Relaxed structures from a DFT study of C on Si's site near the interface of SiO2 on the polar faces of 4H-SiC (model 3)

They can include metastable forms and reference structures, such as a clean host or a free molecule. Learned potentials proposed many of the starting structures, and made any amorphous part.

A periodic cell (C92H8O62Si118), relaxed in r2SCAN:
280
Lattice="11.0972 0 0 -0.4268 11.089 0 -0.2774 0.1456 26.3739" pbc="T T T"
C 4.122 4.493 0.61
C 3.267 7.461 0.618
C 0.033 0.055 0.746
C 8.027 0.8 0.679
C 7.143 3.769 0.678
C 1.155 5.217 0.746
C 5.498 9.651 0.687
C 5.005 1.551 0.75
C 1.958 2.182 0.763
C 10.161 3.023 0.774
C 9.297 5.97 0.786
C 6.309 6.713 0.755
C 0.329 8.173 0.785
C 8.503 8.988 0.817
C 2.409 10.404 0.842
Si 9.775 1.272 1.28
Si 6.728 2.039 1.318
Si 3.682 2.784 1.287
Si 8.861 4.246 1.325
Si 5.853 4.984 1.301
Si 2.858 5.698 1.303
Si 8.027 7.207 1.337
Si 5.003 7.938 1.305
Si 4.177 10.894 1.29
Si 0.77 3.508 1.386
Si -0.105 6.456 1.36
Si 2.025 8.647 1.377
Si 10.225 9.447 1.4
Si 7.168 10.191 1.37
Si 1.621 0.538 1.621
C 9.746 1.301 3.203
C 6.698 2.038 3.204
C 3.579 2.897 3.245
C 8.89 4.234 3.217
C 5.872 4.983 3.19
C -0.1 6.461 3.243
C 8.014 7.218 3.223
C 4.982 7.922 3.198
C 7.158 10.17 3.241
C 4.149 10.916 3.203
C 0.942 3.55 3.3
C 2.84 5.541 3.254
C 2.042 8.627 3.26
C 10.174 9.425 3.277
C 1.61 0.524 3.408
Si 6.289 0.308 3.848
Si 8.435 2.519 3.837
Si 5.396 3.286 3.829
C 2.456 3.994 3.825
Si 7.593 5.475 3.835
Si 4.563 6.17 3.839
Si 6.713 8.425 3.845
Si 3.309 1.087 3.896
Si 0.356 1.812 3.914
Si 10.619 4.739 3.867
Si 1.609 6.889 3.877
Si 9.723 7.696 3.874
Si 3.731 9.171 3.86
Si 0.766 9.865 3.943
Si 8.885 10.662 3.871
C 2.463 3.997 5.537
C 6.298 0.296 5.738
C 8.437 2.513 5.732
C 5.446 3.261 5.719
C 7.58 5.476 5.729
C 4.593 6.214 5.726
C 6.72 8.427 5.737
C 3.323 1.04 5.771
C 0.322 1.781 5.784
C 10.573 4.743 5.751
C 1.605 6.949 5.761
C 9.719 7.694 5.765
C 3.737 9.171 5.753
C 0.76 9.896 5.815
C 8.869 10.647 5.761
Si 6.723 2.024 6.345
Si 3.73 2.784 6.315
Si 0.774 3.516 6.331
Si 5.869 4.985 6.349
Si 2.884 5.703 6.319
Si 1.609 0.548 6.405
Si 9.714 1.284 6.378
Si 8.866 4.244 6.352
Si -0.097 6.465 6.389
Si 8.007 7.2 6.364
Si 5.013 7.934 6.365
Si 2.039 8.664 6.406
Si 10.142 9.413 6.409
Si 7.155 10.149 6.365
Si 4.168 10.893 6.378
C 6.72 2.02 8.226
C 3.723 2.782 8.213
C 0.777 3.516 8.237
C 8.874 4.248 8.232
C 5.866 4.985 8.232
C 2.88 5.707 8.228
C 8.014 7.203 8.248
C 1.604 0.55 8.295
C 9.717 1.279 8.252
C -0.091 6.474 8.276
C 5.01 7.931 8.253
C 2.035 8.671 8.293
C 10.144 9.418 8.3
C 7.156 10.14 8.253
C 4.161 10.891 8.258
Si 7.158 3.752 8.832
Si 10.988 0.056 8.928
Si 8.007 0.782 8.858
Si 4.998 1.542 8.852
Si 2.041 2.284 8.902
Si 10.155 3.005 8.856
Si 4.151 4.487 8.871
Si 1.183 5.236 8.896
Si 9.3 5.979 8.879
Si 6.308 6.712 8.866
Si 3.305 7.428 8.903
Si 0.329 8.194 8.943
Si 8.442 8.915 8.918
Si 5.443 9.657 8.88
Si 2.458 10.399 8.913
C 8.001 0.77 10.73
C 4.99 1.538 10.741
C 10.152 2.994 10.74
C 7.162 3.755 10.694
C 6.317 6.715 10.743
C 10.982 0.064 10.838
C 2.044 2.289 10.815
C 4.144 4.489 10.768
C 1.176 5.241 10.801
C 9.316 5.984 10.764
C 3.297 7.428 10.819
C 8.453 8.905 10.832
C 5.441 9.65 10.765
C 2.453 10.405 10.807
C 0.334 8.21 10.863
Si 6.718 2.022 11.277
Si 8.881 4.246 11.305
Si 5.873 4.985 11.302
Si 1.605 0.56 11.434
Si 9.667 1.294 11.42
Si 0.74 3.516 11.405
Si 8.022 7.159 11.436
Si 5.021 7.918 11.386
Si 7.152 10.139 11.386
Si 4.169 10.893 11.385
Si 3.758 2.781 11.459
Si 2.871 5.7 11.467
Si -0.086 6.477 11.46
Si 2.049 8.695 11.487
Si 10.147 9.438 11.515
C 6.713 2.001 13.088
C 8.905 4.256 13.128
C 5.854 4.99 13.12
C 1.606 0.593 13.319
C 9.612 1.304 13.348
C 0.708 3.522 13.287
C 5.026 7.885 13.261
C 7.138 10.114 13.262
C 4.189 10.889 13.27
C 3.79 2.786 13.442
C 2.864 5.68 13.431
C -0.063 6.49 13.383
C 8.026 7.114 13.364
C 2.08 8.725 13.424
C 10.153 9.464 13.479
Si 6.321 0.338 13.771
Si 0.238 1.8 13.84
Si 6.738 8.356 13.845
Si 3.36 1.029 13.915
Si 8.281 2.657 13.856
Si 5.645 3.304 13.887
Si 10.511 4.762 13.885
Si 7.535 5.268 13.879
Si 4.631 6.143 13.861
Si 2.387 3.919 14.038
Si 1.651 7 14.034
Si 9.715 7.686 14.017
Si 3.853 9.166 13.96
Si 8.776 10.666 13.998
Si 0.807 9.997 14.066
C 7.162 3.732 15.106
O 6.443 0.562 15.389
O 3.425 0.849 15.539
O 0.091 1.871 15.454
O 10.203 4.825 15.516
O 4.851 5.942 15.474
H 9.702 7.653 15.5
O 6.698 8.255 15.471
O 4.221 9.151 15.594
O 8.454 10.684 15.634
O 2.05 3.642 15.673
O 1.779 7.203 15.673
O 1.017 10.247 15.713
H 7.168 3.726 16.192
Si 1.015 2.651 16.52
Si 5.541 8.749 16.494
Si 7.104 11.107 16.454
Si 2.403 0.17 16.594
Si 10.508 4.883 17.103
Si 4.705 6.045 17.071
Si 1.863 6.757 17.228
O 1.707 1.45 17.337
O 6.292 9.954 17.28
O 7.907 1.201 17.47
O 0.007 3.434 17.515
O 0.578 5.884 17.493
O 3.17 5.861 17.486
O 5.197 7.536 17.507
O 5.511 4.864 17.798
O 2.728 10.531 17.812
O 9.318 5.486 18.029
O 1.835 7.847 18.423
Si 7.602 1.665 18.965
O 7.036 3.177 19.012
Si 5.724 4.101 19.206
Si 9.627 6.263 19.449
O 10.514 7.64 19.431
Si 2.585 10.528 19.427
O 4.465 3.171 19.626
O 6.531 0.677 19.694
Si 0.917 8.213 19.722
O 8.996 1.611 19.79
O 1.161 9.825 19.836
O 3.836 9.613 19.925
O 8.178 6.675 20.017
O 3.067 0.935 20.063
O 5.98 5.216 20.346
O 10.421 5.165 20.358
O 5.879 7.87 20.515
Si 3.846 2.179 20.761
Si 6.771 6.552 20.793
Si 4.778 8.932 21.05
O 1.365 7.621 21.176
Si 6.279 0.6 21.307
Si 9.05 1.693 21.398
O 5.026 1.545 21.676
O 2.919 3.048 21.754
O 9.409 3.19 21.843
Si 10.356 4.495 21.827
O 5.582 10.159 21.763
O 10.125 0.662 22.012
O 7.602 1.235 21.991
O 2.798 5.695 22.102
O 3.816 8.129 22.062
Si 2.471 7.272 22.31
O 7.104 6.387 22.374
O 0.693 4.14 22.453
Si 2.297 4.249 22.63
O 9.646 5.574 22.777
O 8.736 9.639 23.259
Si 8.254 6 23.432
Si 9.496 11.06 23.451
O 2.013 7.586 23.872
O -0.13 11.028 24.119
O 2.708 4.178 24.213
O 8.655 7.282 24.313
Si 8.049 8.746 24.423
O 9.022 0.829 24.473
O 7.774 4.908 24.494
O 6.442 8.627 24.525
O 5.281 4.131 24.618
O 7.139 2.431 24.666
O 3.947 9.098 24.715
O 5.944 11.11 24.682
O 4.075 6.396 24.768
Si 3.914 4.813 25.117
Si 3.159 7.713 25.071
Si 7.585 0.994 25.199
Si 6.763 3.879 25.2
Si 5.373 9.676 25.205
Si 0.821 0.395 25.567
O 1.367 1.969 25.715
O 8.535 9.444 25.791
O 1.74 10.543 25.79
H 4.692 1.721 26.024
H 0.832 5.341 26.021
H 6.047 6.859 26.034
H 9.976 3.21 26.052
H 9.052 6.127 26.072
H 0.054 8.333 26.061

A periodic cell (C92H8O62Si118, charge +1, net moment 1 μB), relaxed in r2SCAN:
280
Lattice="11.0972 0 0 -0.4268 11.089 0 -0.2774 0.1456 26.3739" pbc="T T T"
C 4.135 4.499 0.565
C 3.272 7.474 0.585
C 0.035 0.054 0.731
C 8.03 0.798 0.667
C 5.021 1.538 0.708
C 1.96 2.18 0.708
C 10.145 3.018 0.736
C 7.146 3.769 0.661
C 1.149 5.228 0.697
C 6.313 6.716 0.74
C 5.5 9.651 0.673
C 9.296 5.972 0.773
C 0.33 8.176 0.769
C 8.504 8.989 0.803
C 2.412 10.404 0.826
Si 3.699 2.775 1.174
Si 2.864 5.718 1.194
Si 9.774 1.266 1.263
Si 6.737 2.039 1.298
Si 0.755 3.507 1.281
Si 8.859 4.25 1.308
Si 5.865 4.988 1.277
Si -0.111 6.465 1.341
Si 8.028 7.211 1.325
Si 5.009 7.941 1.288
Si 4.181 10.889 1.272
Si 2.025 8.648 1.36
Si 10.223 9.447 1.387
Si 7.169 10.191 1.359
Si 1.621 0.535 1.596
C 9.754 1.31 3.188
C 6.691 2.043 3.187
C 3.56 2.926 3.169
C 0.983 3.564 3.229
C 8.904 4.233 3.202
C 5.882 4.985 3.171
C 2.83 5.489 3.187
C -0.102 6.464 3.227
C 8.016 7.22 3.212
C 4.975 7.915 3.183
C 2.045 8.611 3.245
C 7.157 10.172 3.23
C 4.145 10.925 3.187
C 10.174 9.426 3.266
C 1.611 0.519 3.388
C 2.461 3.997 3.361
Si 6.288 0.311 3.84
Si 8.437 2.522 3.829
Si 5.399 3.3 3.811
Si 10.629 4.75 3.85
Si 7.604 5.478 3.828
Si 4.573 6.157 3.82
Si 6.713 8.425 3.839
Si 3.298 1.089 3.878
Si 0.369 1.806 3.896
Si 1.599 6.877 3.863
Si 9.72 7.701 3.869
Si 3.729 9.17 3.852
Si 0.766 9.857 3.935
Si 8.887 10.664 3.864
C 6.298 0.295 5.729
C 8.434 2.513 5.722
C 5.434 3.258 5.704
C 10.579 4.735 5.739
C 7.578 5.474 5.72
C 4.58 6.211 5.712
C 6.719 8.425 5.729
C 3.737 9.174 5.742
C 3.325 1.051 5.757
C 0.324 1.791 5.77
C 1.613 6.942 5.75
C 9.721 7.692 5.757
C 0.761 9.899 5.805
C 8.87 10.647 5.752
C 2.458 3.998 5.948
Si 6.723 2.021 6.342
Si 8.862 4.242 6.349
Si 5.865 4.984 6.346
Si 1.61 0.552 6.403
Si 9.71 1.284 6.374
Si 3.757 2.757 6.382
Si 0.733 3.505 6.403
Si 2.892 5.741 6.391
Si -0.095 6.462 6.388
Si 8.007 7.2 6.364
Si 5.013 7.937 6.362
Si 2.041 8.669 6.404
Si 10.143 9.413 6.409
Si 7.155 10.148 6.363
Si 4.172 10.893 6.374
C 9.717 1.28 8.248
C 6.72 2.019 8.222
C 8.872 4.248 8.228
C 5.861 4.985 8.227
C 8.013 7.202 8.244
C 5.009 7.931 8.249
C 7.157 10.139 8.247
C 1.604 0.554 8.291
C 3.738 2.768 8.264
C 0.754 3.51 8.29
C 2.884 5.73 8.281
C -0.09 6.473 8.273
C 2.035 8.673 8.29
C 10.145 9.418 8.295
C 4.161 10.891 8.254
Si 7.155 3.753 8.834
Si 10.987 0.056 8.931
Si 8.008 0.78 8.859
Si 5.01 1.529 8.878
Si 2.039 2.279 8.928
Si 10.136 3 8.883
Si 4.155 4.489 8.896
Si 1.178 5.24 8.922
Si 9.298 5.979 8.882
Si 6.308 6.713 8.868
Si 3.309 7.446 8.931
Si 0.329 8.196 8.947
Si 8.442 8.915 8.92
Si 5.445 9.656 8.881
Si 2.457 10.401 8.917
C 8.001 0.77 10.729
C 7.159 3.755 10.695
C 6.315 6.715 10.743
C 10.981 0.065 10.838
C 4.995 1.533 10.757
C 2.043 2.288 10.829
C 10.143 2.992 10.757
C 4.145 4.49 10.784
C 1.174 5.242 10.816
C 9.316 5.983 10.764
C 3.297 7.436 10.835
C 8.453 8.905 10.83
C 5.441 9.649 10.764
C 2.453 10.406 10.808
C 0.334 8.21 10.864
Si 6.722 2.022 11.288
Si 8.876 4.248 11.316
Si 5.874 4.986 11.313
Si 1.604 0.559 11.445
Si 9.664 1.291 11.432
Si 0.736 3.516 11.419
Si 8.021 7.16 11.441
Si 5.023 7.92 11.397
Si 7.152 10.138 11.39
Si 4.17 10.889 11.396
Si 3.76 2.779 11.475
Si 2.87 5.704 11.483
Si -0.089 6.48 11.471
Si 2.047 8.699 11.499
Si 10.147 9.438 11.519
C 6.715 2.002 13.095
C 8.903 4.259 13.135
C 5.855 4.991 13.127
C 1.604 0.592 13.324
C 0.707 3.522 13.296
C 5.027 7.887 13.267
C 7.138 10.114 13.262
C 4.189 10.887 13.276
C 9.611 1.303 13.354
C 2.864 5.681 13.438
C -0.065 6.492 13.387
C 8.025 7.115 13.366
C 2.079 8.727 13.43
C 3.791 2.785 13.45
C 10.153 9.464 13.48
Si 6.322 0.338 13.777
Si 0.238 1.799 13.849
Si 3.359 1.028 13.923
Si 8.282 2.658 13.866
Si 5.647 3.305 13.896
Si 10.511 4.763 13.893
Si 7.535 5.271 13.889
Si 4.632 6.145 13.87
Si 6.738 8.358 13.852
Si 2.386 3.918 14.049
Si 1.649 7.001 14.041
Si 9.713 7.688 14.023
Si 3.853 9.166 13.97
Si 8.776 10.664 14.004
Si 0.805 9.997 14.074
C 7.163 3.733 15.114
O 6.446 0.561 15.392
O 3.422 0.847 15.544
O 0.089 1.869 15.46
O 10.203 4.828 15.521
O 4.854 5.946 15.48
H 9.699 7.657 15.505
O 6.699 8.258 15.476
O 4.222 9.15 15.6
O 8.454 10.679 15.636
O 2.047 3.64 15.68
O 1.775 7.201 15.676
O 1.013 10.247 15.718
H 7.169 3.726 16.2
Si 1.012 2.649 16.53
Si 5.543 8.751 16.502
Si 7.107 11.107 16.459
Si 2.4 0.169 16.6
Si 10.506 4.883 17.108
Si 4.707 6.049 17.078
Si 1.862 6.755 17.231
O 1.705 1.448 17.344
O 6.294 9.957 17.286
O 7.915 1.206 17.466
O -0.001 3.431 17.52
O 0.58 5.878 17.5
O 3.172 5.863 17.49
O 5.199 7.539 17.514
O 5.517 4.869 17.8
O 2.73 10.528 17.812
O 9.313 5.491 18.026
O 1.832 7.853 18.418
Si 7.61 1.672 18.961
O 7.043 3.182 19.01
Si 5.729 4.102 19.205
Si 9.626 6.268 19.444
O 10.508 7.647 19.424
Si 2.589 10.526 19.425
O 4.471 3.169 19.619
O 6.544 0.679 19.692
Si 0.91 8.219 19.712
O 9.005 1.622 19.785
O 1.163 9.828 19.837
O 3.842 9.612 19.92
O 8.181 6.672 20.025
O 3.075 0.932 20.063
O 10.428 5.168 20.348
O 5.979 5.212 20.353
O 5.883 7.867 20.524
Si 3.857 2.176 20.753
Si 6.773 6.547 20.794
Si 4.783 8.935 21.045
O 1.357 7.618 21.165
Si 6.288 0.601 21.302
Si 9.056 1.703 21.391
O 5.038 1.549 21.674
O 2.928 3.045 21.746
O 9.413 3.198 21.848
Si 10.364 4.5 21.814
O 5.586 10.161 21.762
O 10.135 0.671 22.003
O 7.614 1.232 21.992
O 2.807 5.699 22.088
O 3.814 8.137 22.059
Si 2.47 7.275 22.285
O 0.701 4.143 22.445
O 7.108 6.38 22.379
Si 2.303 4.251 22.605
O 9.668 5.588 22.769
O 8.716 9.643 23.242
Si 8.274 6.003 23.42
Si 9.495 11.054 23.428
O 2.011 7.586 23.855
O -0.133 10.986 24.102
O 2.724 4.187 24.194
O 8.662 7.284 24.313
Si 8.047 8.744 24.409
O 9.042 0.829 24.471
O 7.817 4.904 24.492
O 6.44 8.618 24.522
O 5.311 4.154 24.584
O 7.146 2.428 24.658
O 4.096 6.42 24.742
O 3.946 9.122 24.696
O 5.957 11.109 24.67
Si 3.166 7.731 25.029
Si 3.941 4.833 25.063
Si 7.599 0.992 25.181
Si 6.786 3.884 25.175
Si 5.379 9.68 25.186
Si 0.815 0.371 25.54
O 1.359 1.949 25.675
O 8.532 9.448 25.779
O 1.741 10.532 25.778
H 4.731 1.685 25.98
H 9.932 3.196 26.01
H 0.799 5.382 25.973
H 6.055 6.867 26.019
H 0.051 8.336 26.045
H 9.048 6.133 26.058

A periodic cell (C92H8O62Si118, charge +1, net moment 1 μB), relaxed in r2SCAN:
280
Lattice="11.0972 0 0 -0.4268 11.089 0 -0.2774 0.1456 26.3739" pbc="T T T"
C 4.117 4.493 0.602
C 3.257 7.448 0.629
C 0.022 0.051 0.74
C 7.999 0.788 0.666
C 10.1 3.001 0.689
C 7.117 3.765 0.665
C 5.479 9.651 0.687
C 4.98 1.555 0.761
C 1.945 2.177 0.762
C 1.147 5.21 0.753
C 9.289 5.966 0.782
C 6.301 6.715 0.755
C 0.321 8.166 0.784
C 8.492 8.986 0.812
C 2.395 10.395 0.844
Si 9.746 1.255 1.253
Si 6.713 2.035 1.304
Si 3.67 2.804 1.285
Si 0.699 3.486 1.3
Si 8.833 4.241 1.297
Si 5.845 4.986 1.288
Si 2.861 5.682 1.3
Si 8.021 7.207 1.331
Si 4.994 7.938 1.3
Si 4.16 10.893 1.291
Si -0.113 6.452 1.357
Si 2.015 8.636 1.381
Si 10.215 9.442 1.393
Si 7.15 10.183 1.363
Si 1.605 0.533 1.616
C 9.696 1.262 3.181
C 6.692 2.029 3.196
C 0.571 3.433 3.158
C 8.837 4.232 3.196
C 5.863 4.99 3.186
C -0.095 6.449 3.242
C 8.015 7.22 3.22
C 4.983 7.934 3.198
C 7.141 10.161 3.236
C 4.133 10.927 3.207
C 3.579 2.945 3.274
C 2.869 5.507 3.291
C 2.041 8.609 3.266
C 10.172 9.421 3.274
C 1.605 0.528 3.405
Si 8.425 2.51 3.831
Si 5.454 3.292 3.846
Si 7.583 5.485 3.831
Si 6.716 8.428 3.848
Si 6.281 0.301 3.851
Si 3.299 1.094 3.92
Si 0.291 1.756 3.898
Si 10.548 4.745 3.852
Si 4.611 6.207 3.859
Si 1.607 6.88 3.906
Si 9.727 7.696 3.874
Si 3.725 9.177 3.868
Si 0.765 9.858 3.945
Si 8.864 10.64 3.866
C 2.818 4.11 3.954
C 2.555 4.028 5.492
C 6.303 0.296 5.739
C 8.447 2.512 5.725
C 5.467 3.262 5.721
C 10.586 4.745 5.733
C 7.59 5.477 5.724
C 4.612 6.227 5.732
C 6.729 8.431 5.738
C 3.329 1.041 5.783
C 0.333 1.783 5.766
C 1.611 6.953 5.775
C 9.726 7.694 5.763
C 3.742 9.174 5.757
C 0.764 9.898 5.814
C 8.875 10.648 5.756
Si 3.765 2.765 6.338
Si 0.783 3.517 6.302
Si 2.904 5.739 6.347
Si 1.612 0.547 6.412
Si 9.72 1.284 6.379
Si 6.741 2.017 6.354
Si 8.875 4.241 6.353
Si 5.885 4.989 6.364
Si -0.094 6.468 6.397
Si 8.015 7.204 6.37
Si 5.027 7.949 6.379
Si 2.045 8.674 6.418
Si 10.147 9.415 6.414
Si 7.163 10.151 6.372
Si 4.178 10.891 6.389
C 9.729 1.282 8.248
C 6.733 2.021 8.227
C 3.737 2.786 8.217
C 0.802 3.523 8.207
C 8.887 4.251 8.226
C 5.878 4.989 8.236
C 2.895 5.713 8.234
C 8.023 7.205 8.248
C 1.613 0.553 8.294
C -0.082 6.476 8.275
C 5.021 7.937 8.258
C 2.043 8.675 8.297
C 10.153 9.42 8.299
C 7.166 10.143 8.254
C 4.171 10.894 8.262
Si 10.169 3.008 8.849
Si 7.172 3.754 8.837
Si 10.998 0.057 8.933
Si 8.02 0.784 8.864
Si 5.013 1.541 8.863
Si 2.053 2.285 8.904
Si 4.166 4.492 8.882
Si 1.194 5.241 8.898
Si 9.309 5.982 8.884
Si 6.32 6.717 8.874
Si 3.317 7.438 8.915
Si 8.452 8.918 8.925
Si 5.455 9.662 8.891
Si 2.467 10.403 8.922
Si 0.337 8.198 8.95
C 8.013 0.773 10.731
C 5.001 1.542 10.744
C 10.168 2.999 10.731
C 7.173 3.757 10.694
C 6.327 6.718 10.746
C -0.105 0.067 10.837
C 2.055 2.293 10.81
C 4.156 4.492 10.771
C 1.187 5.243 10.796
C 9.326 5.987 10.763
C 3.307 7.432 10.822
C 8.463 8.908 10.834
C 5.451 9.654 10.769
C 2.463 10.409 10.809
C 0.344 8.212 10.864
Si 6.73 2.025 11.283
Si 8.893 4.248 11.306
Si 5.885 4.988 11.309
Si 1.615 0.564 11.439
Si 9.679 1.298 11.423
Si 0.752 3.52 11.407
Si 8.033 7.162 11.443
Si 5.031 7.921 11.394
Si 7.163 10.142 11.393
Si 4.179 10.896 11.393
Si 3.769 2.784 11.466
Si 2.881 5.704 11.474
Si -0.076 6.48 11.464
Si 2.058 8.699 11.494
Si 10.157 9.441 11.521
C 6.723 2.003 13.091
C 8.915 4.257 13.125
C 5.864 4.993 13.122
C 1.615 0.597 13.319
C 9.623 1.307 13.346
C 0.718 3.525 13.285
C 5.035 7.888 13.264
C 7.148 10.117 13.264
C 4.199 10.892 13.273
C 3.8 2.788 13.443
C 2.873 5.683 13.43
C -0.053 6.492 13.382
C 8.037 7.116 13.365
C 2.09 8.729 13.425
C 10.163 9.467 13.479
Si 6.331 0.34 13.776
Si 0.248 1.804 13.842
Si 3.369 1.032 13.92
Si 8.292 2.659 13.859
Si 5.657 3.307 13.892
Si 10.52 4.764 13.887
Si 7.546 5.27 13.881
Si 4.64 6.145 13.867
Si 6.748 8.358 13.85
Si 2.396 3.922 14.041
Si 1.66 7.004 14.038
Si 9.725 7.689 14.02
Si 3.863 9.169 13.966
Si 8.786 10.669 14.002
Si 0.816 10.001 14.07
C 7.175 3.735 15.107
O 6.452 0.564 15.391
O 3.432 0.85 15.542
O 0.098 1.877 15.453
O 10.206 4.827 15.514
O 4.856 5.941 15.476
H 9.714 7.655 15.502
O 6.707 8.254 15.474
O 4.231 9.153 15.596
O 8.463 10.69 15.635
O 2.056 3.646 15.672
O 1.786 7.209 15.673
O 1.022 10.252 15.713
H 7.181 3.729 16.193
Si 1.02 2.657 16.524
Si 5.551 8.748 16.499
Si 7.113 11.109 16.459
Si 2.407 0.174 16.599
Si 10.507 4.887 17.102
Si 4.706 6.046 17.076
Si 1.863 6.761 17.23
O 1.713 1.455 17.337
O 6.302 9.954 17.281
O 7.911 1.205 17.471
O 0.01 3.439 17.514
O 0.575 5.892 17.485
O 3.17 5.866 17.487
O 5.203 7.535 17.509
O 5.509 4.861 17.801
O 2.725 10.531 17.817
O 9.314 5.487 18.025
O 1.831 7.849 18.427
Si 7.598 1.665 18.967
O 7.028 3.174 19.017
Si 5.716 4.098 19.209
Si 9.615 6.265 19.446
O 10.505 7.638 19.43
Si 2.574 10.528 19.431
O 4.455 3.171 19.628
O 6.531 0.671 19.694
Si 0.905 8.214 19.721
O 8.992 1.614 19.793
O 1.148 9.826 19.837
O 3.822 9.611 19.933
O 8.165 6.677 20.011
O 3.057 0.935 20.068
O 5.97 5.212 20.352
O 10.402 5.165 20.361
O 5.862 7.866 20.518
Si 3.841 2.176 20.762
Si 6.76 6.551 20.788
Si 4.765 8.931 21.054
O 1.353 7.62 21.177
Si 6.273 0.594 21.305
Si 9.041 1.694 21.399
O 5.023 1.543 21.675
O 2.917 3.043 21.763
Si 10.341 4.493 21.826
O 5.572 10.155 21.769
O 9.392 3.19 21.854
O 10.121 0.666 22.014
O 7.597 1.223 21.997
O 2.79 5.693 22.106
O 3.804 8.131 22.075
Si 2.459 7.27 22.305
O 0.681 4.136 22.447
O 7.097 6.392 22.372
Si 2.282 4.246 22.622
O 9.641 5.57 22.789
O 8.725 9.633 23.256
Si 8.245 6.001 23.426
Si 9.486 11.054 23.443
O 1.999 7.572 23.877
O -0.14 11.015 24.117
O 2.681 4.182 24.216
O 8.641 7.276 24.323
Si 8.04 8.742 24.42
O 9.011 0.815 24.477
O 7.753 4.913 24.494
O 6.431 8.627 24.536
O 5.259 4.114 24.607
O 7.131 2.428 24.658
O 3.929 9.092 24.725
O 5.916 11.11 24.677
O 4.074 6.394 24.775
Si 3.898 4.809 25.099
Si 3.145 7.704 25.064
Si 7.567 0.986 25.181
Si 6.745 3.876 25.179
Si 5.356 9.675 25.199
Si 0.82 0.374 25.559
O 1.403 1.939 25.717
O 8.53 9.44 25.791
O 1.728 10.51 25.794
H 4.656 1.731 26.035
H 9.848 3.166 25.963
H 0.859 5.371 26.025
H 6.04 6.864 26.033
H 9.05 6.135 26.067
H 0.051 8.325 26.06
